First-principles data

InGaZnO4 quenched into the amorphous state at 3 K ps⁻¹, Ga atom (bonded to 4 O; 3.96 Å from the defect) at an O vacancy (charge 0; the missing O was bonded to 1 In, 1 Ga and 2 Zn; nearest metals In at 1.5 Å, Ga at 1.8 Å, Zn at 2.2 Å, Zn at 2.7 Å and Ga at 3.5 Å); HSE06 on r²SCAN geometries (remark: such values missed their lab check; a learned potential made the glass; includes a lasting rearrangement of the glass); quadrupole coupling C_Q of ⁷¹Ga: -13.9 MHz